Computed values

gaseous MoO2F, partial pressure 10 Pa in 100 Pa of N2 / unimolecular rate theory on ωB97M-V//PBE0-D3(BJ) (remark: this method missed its lab check on main-group rates) / log10 of an upper bound on the summed rates of all one-step unimolecular decomposition channels in s⁻¹ at 100 °C -65.1 / log10 of an upper bound on the summed rates of all one-step unimolecular decomposition channels in s⁻¹ at 200 °C -48.5 / log10 of an upper bound on the summed rates of all one-step unimolecular decomposition channels in s⁻¹ at 300 °C -37.8 / log10 of an upper bound on the summed rates of all one-step unimolecular decomposition channels in s⁻¹ at 400 °C -30.4
gaseous EtCpH, 10 Pa in 100 Pa of N2, EtCpH: 1-ethylcyclopentadiene / unimolecular rate theory on ωB97M-V//PBE0-D3(BJ) (remark: this method missed its lab check on main-group rates; faster routes may be missing) / log10 of an upper bound on the summed rates of all one-step unimolecular decomposition channels in s⁻¹ at 100 °C -22.3 / log10 of an upper bound on the summed rates of all one-step unimolecular decomposition channels in s⁻¹ at 200 °C -13.6 / log10 of an upper bound on the summed rates of all one-step unimolecular decomposition channels in s⁻¹ at 300 °C -7.9 / log10 of an upper bound on the summed rates of all one-step unimolecular decomposition channels in s⁻¹ at 400 °C -3.9 / lower bound on the temperature at which the total one-step unimolecular decomposition rate reaches 0.01 s⁻¹ 460 °C
gaseous SiCl2F2, 10 Pa in 100 Pa of N2 / unimolecular rate theory on ωB97M(2)//PBE0-D3(BJ) (remark: the same calculation in ωB97M-V missed its lab check on main-group rates) / log10 of an upper bound on the summed rates of all one-step unimolecular decomposition channels in s⁻¹ at 100 °C -50.0 / log10 of an upper bound on the summed rates of all one-step unimolecular decomposition channels in s⁻¹ at 200 °C -36.1 / log10 of an upper bound on the summed rates of all one-step unimolecular decomposition channels in s⁻¹ at 300 °C -27.1 / log10 of an upper bound on the summed rates of all one-step unimolecular decomposition channels in s⁻¹ at 400 °C -21.0
gaseous MoOF3, partial pressure 10 Pa in 100 Pa of N2 / unimolecular rate theory on PBE0-D3(BJ) (remark: the same calculation in ωB97M-V missed its lab check on main-group rates) / log10 of an upper bound on the summed rates of all one-step unimolecular decomposition channels in s⁻¹ at 100 °C -45.5 / log10 of an upper bound on the summed rates of all one-step unimolecular decomposition channels in s⁻¹ at 200 °C -32.5 / log10 of an upper bound on the summed rates of all one-step unimolecular decomposition channels in s⁻¹ at 300 °C -24.1 / log10 of an upper bound on the summed rates of all one-step unimolecular decomposition channels in s⁻¹ at 400 °C -18.3
gaseous SiClI3, partial pressure 10 Pa in 100 Pa of N2 / unimolecular rate theory on CCSD(T)//PBE0-D3(BJ) (remark: the same calculation in ωB97M-V missed its lab check on main-group rates) / log10 of an upper bound on the summed rates of all one-step unimolecular decomposition channels in s⁻¹ at 100 °C -22.5 / log10 of an upper bound on the summed rates of all one-step unimolecular decomposition channels in s⁻¹ at 200 °C -14.8 / log10 of an upper bound on the summed rates of all one-step unimolecular decomposition channels in s⁻¹ at 300 °C -9.9 / log10 of an upper bound on the summed rates of all one-step unimolecular decomposition channels in s⁻¹ at 400 °C -6.5 / lower bound on the temperature at which the total one-step unimolecular decomposition rate reaches 0.01 s⁻¹ 620 °C
gaseous MoO2Cl2, partial pressure 10 Pa in 100 Pa of N2 / unimolecular rate theory on CCSD(T)//PBE0-D3(BJ) (remark: the same calculation in ωB97M-V missed its lab check on main-group rates) / log10 of an upper bound on the summed rates of all one-step unimolecular decomposition channels in s⁻¹ at 100 °C -39.3 / log10 of an upper bound on the summed rates of all one-step unimolecular decomposition channels in s⁻¹ at 200 °C -27.8 / log10 of an upper bound on the summed rates of all one-step unimolecular decomposition channels in s⁻¹ at 300 °C -20.5 / log10 of an upper bound on the summed rates of all one-step unimolecular decomposition channels in s⁻¹ at 400 °C -15.4
gaseous SiCl3F, partial pressure 10 Pa in 100 Pa of N2 / unimolecular rate theory on CCSD(T)//PBE0-D3(BJ) (remark: the same calculation in ωB97M-V missed its lab check on main-group rates) / log10 of an upper bound on the summed rates of all one-step unimolecular decomposition channels in s⁻¹ at 100 °C -47.7 / log10 of an upper bound on the summed rates of all one-step unimolecular decomposition channels in s⁻¹ at 200 °C -34.3 / log10 of an upper bound on the summed rates of all one-step unimolecular decomposition channels in s⁻¹ at 300 °C -25.7 / log10 of an upper bound on the summed rates of all one-step unimolecular decomposition channels in s⁻¹ at 400 °C -19.7
gaseous CH3CCCCH, partial pressure 10 Pa in 100 Pa of N2 / unimolecular rate theory on PBE0-D3(BJ) (remark: the same calculation in ωB97M-V missed its lab check on main-group rates; faster routes may be missing) / log10 of an upper bound on the summed rates of all one-step unimolecular decomposition channels in s⁻¹ at 100 °C -31.4 / log10 of an upper bound on the summed rates of all one-step unimolecular decomposition channels in s⁻¹ at 200 °C -21.1 / log10 of an upper bound on the summed rates of all one-step unimolecular decomposition channels in s⁻¹ at 300 °C -14.4 / log10 of an upper bound on the summed rates of all one-step unimolecular decomposition channels in s⁻¹ at 400 °C -9.7 / lower bound on the temperature at which the total one-step unimolecular decomposition rate reaches 0.01 s⁻¹ 675 °C
gaseous WH2Cp2, partial pressure 10 Pa in 100 Pa of N2 / unimolecular rate theory on ωB97M-V//PBE0-D3(BJ) (remark: this method missed its lab check on main-group rates; the fastest channel needs a change of spin, so may be far slower) / log10 of an upper bound on the summed rates of all one-step unimolecular decomposition channels in s⁻¹ at 100 °C -4.9 / log10 of an upper bound on the summed rates of all one-step unimolecular decomposition channels in s⁻¹ at 200 °C 0.0 / log10 of an upper bound on the summed rates of all one-step unimolecular decomposition channels in s⁻¹ at 300 °C 3.2 / log10 of an upper bound on the summed rates of all one-step unimolecular decomposition channels in s⁻¹ at 400 °C 5.3 / lower bound on the temperature at which the total one-step unimolecular decomposition rate reaches 0.01 s⁻¹ 155 °C
gaseous HBr, 10 Pa in 100 Pa of N2 / unimolecular rate theory on ωB97M-V//PBE0-D3(BJ) (remark: this method missed its lab check on main-group rates) / log10 of an upper bound on the summed rates of all one-step unimolecular decomposition channels in s⁻¹ at 100 °C -42.2 / log10 of an upper bound on the summed rates of all one-step unimolecular decomposition channels in s⁻¹ at 200 °C -31.9 / log10 of an upper bound on the summed rates of all one-step unimolecular decomposition channels in s⁻¹ at 300 °C -25.1 / log10 of an upper bound on the summed rates of all one-step unimolecular decomposition channels in s⁻¹ at 400 °C -20.4
gaseous cymene, 10 Pa in 100 Pa of N2, cymene: p-cymene / unimolecular rate theory on PBE0-D3(BJ) (remark: the same calculation in ωB97M-V missed its lab check on main-group rates; faster routes may be missing) / log10 of an upper bound on the summed rates of all one-step unimolecular decomposition channels in s⁻¹ at 100 °C -23.7 / log10 of an upper bound on the summed rates of all one-step unimolecular decomposition channels in s⁻¹ at 200 °C -14.6 / log10 of an upper bound on the summed rates of all one-step unimolecular decomposition channels in s⁻¹ at 300 °C -8.7 / log10 of an upper bound on the summed rates of all one-step unimolecular decomposition channels in s⁻¹ at 400 °C -4.6 / lower bound on the temperature at which the total one-step unimolecular decomposition rate reaches 0.01 s⁻¹ 480 °C
gaseous Co(acac)3, 10 Pa in 100 Pa of N2, acac: acetylacetonate / unimolecular rate theory on ωB97M(2)//PBE0-D3(BJ) (remark: the same calculation in ωB97M-V missed its lab check on main-group rates; the fastest channel needs a change of spin, so may be far slower) / log10 of an upper bound on the summed rates of all one-step unimolecular decomposition channels in s⁻¹ at 100 °C -12.5 / log10 of an upper bound on the summed rates of all one-step unimolecular decomposition channels in s⁻¹ at 200 °C -4.9 / log10 of an upper bound on the summed rates of all one-step unimolecular decomposition channels in s⁻¹ at 300 °C 0.1 / log10 of an upper bound on the summed rates of all one-step unimolecular decomposition channels in s⁻¹ at 400 °C 3.5 / lower bound on the temperature at which the total one-step unimolecular decomposition rate reaches 0.01 s⁻¹ 255 °C